Simulation summary

According to r2SCAN meta-GGA, rhombohedral PbZn4SSe4 (#160) has a hole effective mass (harmonic mean over directions) of 0.438 m₀.
According to non-SCC DFTB (tight binding), β-cristobalite silicon(IV) oxide (#122) (+4.5% (110) biaxial strain) has a strain energy per atom of 17.73 meV/atom and an average of the two in-plane principal stresses (tension taken as positive) of 4.300 GPa.
According to DFT-LDA, tetragonal K2MnCl4Br2 (#139) (remark: without LO-TO splitting) has a highest-frequency Γ mode without LO–TO splitting of 368 1/cm.
According to r2SCAN meta-GGA, NaBa4CuC2O10 (I-42m) has a static relative permittivity of 12.6.